Computed values

RPBE run on Mn_Si at the coincidence-site interface between C54 TiSi₂(001) and TiN(111) terminated by Ti, solute coverage of one atom per 1.38 nm², surface unit cells matched 7:19, relative rotation 4.2°, -3.1% and -3.6% strain on TiN, a < b < c setting (remark: not checked against measurements; an idealized interface, with no sites tried inside the TiN; may depend strongly on the coverage; the host has moments that may be an artifact; the interface was relaxed in a higher electronic state; the solute relaxes over 1 Å off that site) finished: energy change on moving the solute from a substitutional site in bulk TiSi₂ to the most stable segregation site = -1.55 eV
RPBE run on substitutional Al_Si at the coincidence-site interface of C54-structure TiSi₂(001) with bcc-Ta(110), 1 solute atom per 1.18 nm², 6:15 surface cell match, 10.7° rotation, Ta strained by 1.6% and 0.2%, a < b < c setting (remark: not checked against measurements; an idealized interface, with no sites tried inside the Ta) finished: energy change on moving the solute from a substitutional site in bulk TiSi₂ to the most stable segregation site = -0.63 eV